DFT results

With PBEsol on rescaled r²SCAN geometries, we obtain for F at a vacancy trap on the Ti sublattice of Ti$_{2}$AlC (P6$_{3}$/mmc, no. 194) (3-fold Ti-coordinated F, one Al atom transferred from the Al to the Ti sublattice) (remark: not checked against measurements; the lone vacancy reconstructs, with one Al atom moved from its own site to a site of Ti) a ZPE-uncorrected E$_{bind}$(F_i–vacancy) with attraction taken as positive of 1.78 eV and a trapping energy of interstitial fluorine at the vacancy (positive if trapping is favourable, including r2SCAN zero-point energy) of 1.76 eV.